CsPdO6Br (space group P312) | GGA-PBEsol (remark: without LO-TO splitting) | ω_max(Γ) 647 1/cm